## H$_{2}$ on Al/Ni-terminated NiAl(110) in the presence of preadsorbed hydrogen (14.9 × 10¹⁴ atoms/cm²), A = 0.94 nm²
rev-vdW-DF2 results
q$_{Bader}$(ads): 0.00 e
adsorption-induced work function shift Δφ: -0.01 eV
wavenumber of the stiffest harmonic adsorbate mode: 4286 cm-1

## antipolar orthorhombic Pbca Hf$_{0.5}$Zr$_{0.5}$O$_{2}$ with a scandium cation fraction of 12.5% and a compensating oxygen-vacancy concentration of 3.12% of O sites, in-plane lattice fixed to the polar phase's (111) plane at 0% biaxial strain, most stable orientation of this phase, one Hf$_{14}$Zr$_{14}$Sc$_{4}$O$_{62}$ special quasirandom structure
PBEsol results
remark: not checked against measurements
energy difference from the polar Pca2_1 film, E − E$_{film}$(Pca2_1): -5.5 meV per formula unit

## dissociation of adsorbed RuOF4 into adsorbed RuF4 and O on CO-precovered Ru(0001) (7.9 CO per nm²), slab cell with a surface area of 1.02 nm²
r2SCAN+rVV10//rev-vdW-DF2 results
remark: the same calculation in rev-vdW-DF2 missed its lab check on clean surfaces' barriers
activation energy from the adsorbed reactant: 0.17 eV
TS energy vs. gas-phase reactant: -4.51 eV
difference in gas-referenced transition-state energy between the covered and clean surfaces (covered − clean): 0.87 eV

## shorted metal-ferroelectric-metal structure of Pca2_1 ZrO$_{2}$(001) with W(110) as top and bottom electrodes, 8 cation planes thick, bcc W strained to fit the film, abrupt single-domain model, polarization counted from cubic fluorite, with 1/2 H added for each outermost cation at its top interface, polarized toward the top interface, planes counted from the interface that the polarization points away from
r2SCAN+rVV10 results
remark: not checked against measurements
mean cation Bader charge q$_{Bader}$ in cation plane 7: 2.68 e
mean cation Bader charge q$_{Bader}$ in cation plane 8: 2.36 e

## homogeneous gas reaction in which In(C$_{2}$H$_{5}$)$_{2}$F and Zn(C$_{2}$H$_{5}$)$_{2}$ swap ligands to yield In(C$_{2}$H$_{5}$)$_{3}$ and Zn(C$_{2}$H$_{5}$)F
ωB97X-D3(BJ) results
In–F bond distance (reacting bond, first reactant): 1.99 Å
Mayer bond order of the first reactant's reacting indium–fluorine bond: 0.76
net charge on the In atom in reactant 1 by Hirshfeld partitioning: 0.65 e
d(Zn–C) of the reacting bond in the second reactant: 1.96 Å
MBO of the reacting Zn–C bond in reactant 2: 0.97
zinc partial charge in reactant 2 (Hirshfeld scheme): 0.48 e

## cubic scandium sesquioxide in Ia-3, Ca-for-Sc substitution, site 8a, first coordination shell 6 × O, average site–O distance 2.12 Å
HSE06 results
remark: the host's gap may be too narrow; not checked against measurements
(1-/1+) CTL above the VBM: 0.92 eV
(1-/1+) CTL below the CBM: 4.80 eV

## a bilayer of α-In2Se3-type Ga2Te3 (fourfold side up) on α-In2Se3-type Ga2Te3 (fourfold side down) midway between AbBcA BaCcB and AbBcA CbAaC stacking, sites lettered from the bottom, anions in capitals
r2SCAN+rVV10 results
remark: not checked against measurements; a layer's own planes slip at some shifts, so it may keep its form only by symmetry
total energy relative to the AbBcA BaCcB stacking: 19.92 meV per unit cell
interlayer distance between facing atomic planes: 3.498 Å

## gaseous Li2(C11H26N3)2 (C11H26N3 has SMILES CN(C)CCN(C)CC[N-]C(C)(C)C), of the crystal in space group P21/c, Z = 4 (primitive cell), ordered model of a disordered structure
rev-vdW-DF2 results
permanent electric dipole moment (μ): 0.57 D
mean bridged Li-Li distance: 2.414 Å
mean Li-N bond length: 2.066 Å

## SiF$_{4}$ on GaN(0001) where each top Ga atom carries either OH (three in four) or H$_{2}$O (one in four), molecularly adsorbed at 0.95 per nm²
rev-vdW-DF2//r2SCAN+rVV10 results
remark: not checked against measurements; the slab has an unscreened polarization field; the surface is metastable, as it has a lower form; a bond of the surface opens
binding energy to the surface (negative if bound): -0.84 eV

## lattice diffusion of Sb in fcc Ir
RPBE results
remark: the same calculation in r2SCAN missed its lab check
sum of migration energy and any defect formation energy: 3.51 eV

## amorphous Al2O3 with 7.2 OH per nm², C atom (bonded to N and 3 C; one of 2 alike) of intact adsorbed W(NtBu)2(NMe2)2, coverage 0.45 per nm²
HSE06 ΔSCF on r2SCAN+rVV10 geometries results
remark: not checked against measurements; one small patch, and a learned potential made the glass; the surface is metastable, as it has a lower form; at best metastable, as a reacted form is lower
core-level C 1s binding-energy shift (relative to C bonded to N and 3 C in gaseous W(NtBu)2(NMe2)2): 0.10 eV

## bond-breaking step HCOOH* → CHOH* + oxygen adatom on molybdenum (110) with a preadsorbed C$_{6}$H$_{6}$ density of 1.7 nm⁻², A = 1.75 nm²
optB88-vdW//rev-vdW-DF2 results
remark: the same calculation in rev-vdW-DF2 missed its lab check on clean surfaces' barriers; the barrier may be too high, as the path starts above the reactants' lowest state
activation energy from the adsorbed reactant: 0.47 eV
activation barrier for the back reaction starting from separately adsorbed products: 1.49 eV

## magnesium monoxide, Pb-for-Mg substitution, charge +1, spin 1/2, about Oh symmetry, nucleus: Pb with 6 O at 2.24 Å, part of the defect and with the most spin
HSE06 results
Voronoi atomic spin population ρ: 0.294 electrons
PAW-sphere s spin population of the atom: 0.334 electrons
net p-electron spin within the atom's projector augmented-wave sphere: -0.024 electrons
atomic d spin population ρ$_{d}$ (PAW sphere): -0.002 electrons

## amorphous In-Zn-O with In:Zn = 2:1, O atom (bonded to 2 In and 2 Zn; 2.80 Å from the defect) at interstitial H (charge -1; as H on metal; nearest metals In at 1.9 Å, In at 2.0 Å, Zn at 2.5 Å, Zn at 2.8 Å and In at 3.0 Å)
HSE06 on r2SCAN geometries results
remark: such values missed their lab check; a learned potential made the glass; usually not the lowest form at this charge
¹⁷O NMR quadrupolar coupling parameter C_Q: 1.68 MHz

## clean Cu(111) surface, C atom (bonded to O and Co) of intact adsorbed Co(CO)3(NO), adsorbate coverage of 1.14 per nm²
RPBE ΔSCF on r2SCAN+rVV10 geometries results
remark: not checked against measurements
C 1s BE shift (adsorbate-free surface WF added, ref. C bound to O and Co in Co(CO)$_{3}$(NO) gas): -2.79 eV

## amorphous In-Ga-Zn oxide (In:Ga:Zn = 5:1:6), Zn atom (bonded to 4 O; 2.65 Å from the defect) at an O vacancy with one H 2.1 Å away (charge -1; as H on metal; the missing O was bonded to 2 In and 2 Zn; the metals nearest to the vacant site are In at 1.4 Å, Zn at 2.2 Å, Zn at 2.6 Å, Zn at 2.7 Å and In at 2.7 Å)
r²SCAN results
remark: not checked against measurements; a learned potential made the glass; the structure isn't a minimum in HSE06; it may ionize in a larger cell; metals trap two of the electrons, and in HSE06 such forms are almost never as stable as charge +1; without the cell's charged background, about 0.2 eV higher per unit of positive charge; with the core hole its sign may differ
ΔE$_{B}$(Zn 1s, initial state) with respect to the pristine-film Zn average: 0.11 eV
initial-state Zn 1s core-level binding energy shift relative to the same atom in the defect-free structure: 0.22 eV

## a-As$_{2}$Se$_{3}$, reaction As-As + HCl → As-Cl + H-As of one molecule with one As-As bond, at one typical 2.48 Å bond, attacked As bonded to 2 Se and 1 As, leaving As bonded to 2 Se and 1 As at 97° and 102° to the bond
transition-state theory on r2SCAN+rVV10 results
remark: not checked against measurements; a learned potential made the glass; may be several orders of magnitude too high; the attacked bond doesn't fully break; no tunnelling or back reaction
log₁₀ of the elementary-step rate constant in s⁻¹ once the molecule has reached the bond, at 25 °C: -8.4
log10 per-bond rate (s⁻¹, equilibrated with 1 bar of gas, 25 °C): -12.5

## beta-Ga2O3 in C2/m, Sn on Ga's site next to a vacancy of O, on the Ga site with 6 O neighbours at a mean 2.00 Å and the O site with 4 Ga neighbours at a mean 2.01 Å, net spin 1 μB at charge +2 and 0 μB at charge +1, in a metastable form at charge +2 and +1
HISS results
remark: one charge is never the lowest (negative U); the pair isn't bound at some charges; the host also self-traps holes; such values missed their lab check
emission linewidth at 0 K for hole capture by the +1 charge state: 0.52 eV

## H_ad on the Al-terminated Al$_{3}$Ta(110) slab already bearing 3.6 N(CH$_{3}$)$_{2}$ adsorbates per nm², A = 1.4 nm²
optB88-vdW//rev-vdW-DF2 results
remark: the same calculation in rev-vdW-DF2 missed its lab check on clean surfaces
ΔE$_{f}$ (vs. H$_{2}$(g)): -0.30 eV
ΔE$_{ads}$ relative to the clean surface (positive = weaker adsorption): -0.35 eV

## diamond(111), with one H on each top C atom, after adsorbing 13.7 H per nm², reaction 1/2 H2(g) → H(surface), 0.88 nm² cell
rev-vdW-DF2//r2SCAN+rVV10 results
remark: r2SCAN+rVV10 missed its lab check on metals; a rebuilt layer, which a real surface needn't reach
average ΔE of reaction over the coverage range from zero to the present coverage: 0.21 eV
interval-averaged reaction energy (coverage from 9.1/nm² to the current coverage): -0.15 eV

## amorphous InGaZnO$_{4}$ quenched at 3 K/ps, Zn atom (neighbours O at 1.97, 2.03 and 2.05 Å; H at 1.62 Å; nearest metal Zn at 2.77 Å; 1.62 Å from the defect) at an O vacancy with one H 2.2 Å away (charge -1; as H on metal; the missing O was bonded to 2 Ga and 1 Zn; the metals nearest to the vacant site are Ga at 1.6 Å, Ga at 1.6 Å, Zn at 2.1 Å, Ga at 3.2 Å and Zn at 3.4 Å)
LAK ΔSCF on r2SCAN geometries results
remark: not checked against measurements; a learned potential made the glass; metals trap two of the electrons, and in HSE06 such forms are almost never as stable as charge +1; without the cell's charged background, about 0.2 eV higher per unit of positive charge
ΔE$_{B}$(Zn 2p) with respect to the pristine-film Zn average: 0.13 eV

## tantalum(III) nitride in P-6m2, In-for-Ta substitution
PBEsol on r2SCAN geometries results
remark: not checked against measurements
heat of solution of indium (references: bulk In and bulk Ta): 5.22 eV

## monoclinic ZrO2 in P21/c, Ti on Zr's site, net spin 1 μB at charge -1 and 2 μB at charge -2
HISS results
remark: such values missed their lab check
vertical electron photoionization energy of the defect in charge state -2: 1.45 eV

## oxygen vacancy (V_O) in the vicinity of the Al$_{2}$O$_{3}$/In$_{0.5}$Ga$_{0.5}$As(110) interface, 0.3 Å into the amorphous Al2O3 from interface 1, the upper (110) face of In0.5Ga0.5As against Al2O3, at a site bonded to 2 Al + 1 Ga
r²SCAN results
remark: one site in one model; one charge is only metastable; includes a wider rearrangement of the stack; the carrier is trapped on other atoms nearby; not converged with the cell's size; the same calculation in HSE06 missed its lab check
ε(+1/0) − E$_{VBM}$, In$_{0.5}$Ga$_{0.5}$As: -0.26 eV